Computed values

## HfRhAl in Pnma
r²SCAN results
CIE L*: 77
color coordinate a*: 2
CIELAB b*: 2
CIELAB chroma: 3

## Ca₂Pt₄Zn₃Ga in P4̄m2, no. 115
r²SCAN results
Im ε_inter at ħω = 0.5 eV: 60
Im ε_inter at ħω = 0.75 eV: 45
Im ε_inter at ħω = 1 eV: 43
Im ε_inter at ħω = 1.25 eV: 35
Im ε_inter at ħω = 1.5 eV: 27
Im ε_inter at ħω = 2 eV: 17